DFT results

formula	space group	system	method	ionization energy [eV]
InN (indium nitride)	-	(10-10) face	r2SCAN+rVV10	5.27
Ba2SiTe4	P21/m	(10-1) surface	r2SCAN+rVV10	4.16
tetragonal CdCN2(110) surface	I-42d	-	DFT-r2SCAN	5.90
Li2CdSnSe4	I-42m	(001) surface	r2SCAN+rVV10	5.10